Computed values

Q: What does r2SCAN give for Y5ScN6 in C2/m, monoclinic (at a temperature of 300 K)?
A: The lattice thermal conductivity (a) is 7.9 W/(m K), the lattice thermal conductivity (b) is 7.6 W/(m K) and the lattice thermal conductivity (c) is 7.6 W/(m K).

Task: estimate the r2SCAN result for Sr5(PO4)3F in P6_3/m, hexagonal (at a temperature of 300 K).
Answer: lattice thermal conductivity 1.4 W/(m K), isotopically pure lattice thermal conductivity 1.4 W/(m K), lattice thermal conductivity in 100 nm grains 1.2 W/(m K), lattice thermal diffusivity 0.65 mm²/s, isochoric heat capacity 2.09 MJ/(m³ K) and heat capacity weighted anharmonic linewidth percent of frequency 5.1
Experimentally, it has a thermal conductivity of 2 W/(m K) (undoped).